DFT results

ZrNbV₄ (Cm, #8) by DFT (PBEsol) -> DOS near EF (about ±0.4 eV) 1.466 states/eV per atom
EuBr₃ (Cmcm, #63) by r2SCAN+D3(BJ) -> DOS near EF (about ±0.2 eV) 0.852 states/eV per atom, near-EF spin polarization 84.17 %, largest atomic spin magnetic moment 6.131 μB